First-principles data

Formula, Space group, Theory, Result
SiSn, Pm-3m, SCAN, DOS within ~0.2 eV of E_F 0.502 states/eV per atom; mean Fermi speed 15.35 10⁵ m/s
C15 Ni₂Hf, Fd3̄m, rSCAN, DOS within ~0.2 eV of E_F 0.572 states/eV per atom